At the r2SCAN level, AlCa2Ba (space group P4mm, no. 99) shows a plasma energy ħω_p of 2.65 eV, a √⟨v_F²⟩ of 3.96 ×10⁵ m/s, a ρλ of 31.6 ×10⁻¹⁶ Ω m², a minimum plasma energy ħω_p of 2.16 eV, a largest principal plasma frequency of 2.86 eV and a ρλ product along the best axis of 28.7 ×10⁻¹⁶ Ω m². At the r2SCAN level, In4Pd4Sr3 (space group Immm, no. 71) shows a Re ε_r at 633 nm wavelength of -8.1 and an optical dielectric constant (imaginary part, 633 nm) of 11. According to r2SCAN, Sn8PdY4 (space group Pmm2, no. 25) has a Fermi-level DOS including spin-orbit effects of 0.34 per eV per atom. According to r2SCAN, CoGeSe (space group P21) has a Bader partial charge averaged over Co sites of 0.12 e, a Bader partial charge averaged over Ge sites of 0.32 e and a Bader partial charge averaged over Se sites of -0.44 e. At the r²SCAN+rVV10 shifted to the HSE06 gap level, WO2F2 (tungsten difluoride dioxide) (space group Cc, no. 9) shows a refractive index in the long-wavelength limit of 1.98, an ε_inf of 3.92, a real refractive index (589 nm) of 2.03, a birefringence Δn at long wavelengths of 0.244, a 589 nm birefringence of 0.275 and an Abbe coefficient of 29. At the r2SCAN level, Mg2ZrRh4Sn (space group P4/mmm) shows a C11 of 261 GPa, a C12 of 93.1 GPa, a C13 of 140 GPa, a C33 of 206 GPa, a C44 of 85.0 GPa and a C66 of 76.7 GPa. According to r²SCAN+U, Cr3GaMn2O8 (space group R-3m, no. 166) has a magnetic ordering (Curie) temperature of 25 K, a mean-field ordering temperature of 50 K and a Weiss temperature of -136 K. At the r²SCAN+U level, CuPbP2O7 (space group P2_1/c, no. 14) shows a P 3p electron count per atom (filled states) of 1.1, an occupied P 3p band center relative to the valence band maximum of -5.53 eV, an O 2p electron count per atom (filled states) of 5.0 and an occupied O 2p band center relative to the valence band maximum of -3.17 eV. At the r2SCAN level, In3CoY3Ge2 (space group P-62m, no. 189) shows a volume per atom of 21.5 Å³/atom. At the r2SCAN level, AlPt2La (space group Pnma, no. 62) shows a volume-normalised absorption cross-section of a small spherical particle in water over 400–700 nm of 15 μm²/μm³ and a volume-normalised absorption cross-section of a small spherical particle in water over 700–1350 nm of 5.5 μm²/μm³. According to r²SCAN+rVV10, CoAgTe4 (space group C2/m, no. 12) has a bare intraband plasma frequency ħω_p of 3.04 eV, a minimum unscreened ħω_p over polarizations of 2.04 eV, a lowest volume plasmon energy E_p of 17.08 eV, a plasmonic quality factor −ε_1/ε_2 at 633 nm of 0.13, a solar energy absorption of an opaque layer of 41 % and a visible transmittance T_vis at a film thickness of 10 nm of 19 %. At the r2SCAN level, NaBa2IO6 (space group Fm-3m) shows a highest nuclear quadrupole resonance frequency of oxygen of 2.44 MHz. At the r2SCAN level, ordered Mg1.5Zn1.5Ag (space group Pmmm, no. 47) shows an Ag 4d electron count per atom (filled states) of 9.9, an Ag 4d-band center vs. E_F (occupied states) of -5.64 eV, a Zn 3d electron count per atom (filled states) of 10 and a Zn 3d-band center vs. E_F (occupied states) of -7.79 eV. At the r²SCAN+rVV10 level, C6H20CuN10 (space group P-1) shows an enthalpy of formation of -0.09 eV atom⁻¹. According to r2SCAN, Cu4Ti3Ge4 (space group Immm, no. 71) has a plasma energy ħω_p of 2.66 eV, a √⟨v_F²⟩ of 3.27 ×10⁵ m/s, a ρλ of 25.5 ×10⁻¹⁶ Ω m², a minimum plasma energy ħω_p of 2.34 eV, a largest principal plasma frequency of 3.05 eV and a ρλ product along the best axis of 19.9 ×10⁻¹⁶ Ω m². At the r2SCAN level, Zn11PtZr (space group C2/m, no. 12) shows a plasma energy ħω_p of 4.79 eV, a √⟨v_F²⟩ of 6.89 ×10⁵ m/s, a ρλ of 15.8 ×10⁻¹⁶ Ω m², a minimum plasma energy ħω_p of 4.17 eV, a largest principal plasma frequency of 5.60 eV and a ρλ product along the best axis of 12.1 ×10⁻¹⁶ Ω m². According to r²SCAN+U, MnInCr2O6 (space group P1) has an energy above the convex hull of 69 meV/atom and a crystallographic density D_x of 5.83 g cm⁻³. According to r2SCAN, Ag2LiPO4 (space group I-4, no. 82) has an energy above the convex hull of 10 meV/atom, a cohesive energy of 4.43 eV atom⁻¹ and a crystallographic density D_x of 5.39 g cm⁻³. According to HSE06, Ca3Rb2Br8 (space group C2/m, no. 12) has a calculated band gap E_g of 5.77 eV. According to r2SCAN, TiNiSb (space group F-43m) has a C11 of 219 GPa, a C12 of 87.7 GPa and a C44 of 65.5 GPa. At the r2SCAN level, Ir5MgLa2B2 (space group P4/mbm, no. 127) shows a Fermi-level DOS including spin-orbit effects of 0.28 per eV per atom and a cohesive energy including spin-orbit coupling of 5.91 eV atom⁻¹. At the r2SCAN level, HfP2S6 (space group P4_2/m, no. 84) shows an effective mass of electrons of 0.88 m_0. At the r2SCAN level, PdMg11La (space group C2/m, no. 12) shows a width of the hyperbolic region of 0.00 eV and a ⟨ε_2^inter⟩ (800–2500 nm) of 54. According to r²SCAN+U+rVV10, SnFe2TlCl8 (space group P1, no. 1) has an average QTAIM atomic volume of Tl of 31.4 Å³, an average QTAIM atomic volume of Fe of 11.8 Å³, an average QTAIM atomic volume of Sn of 26.1 Å³ and an average QTAIM atomic volume of Cl of 31.4 Å³.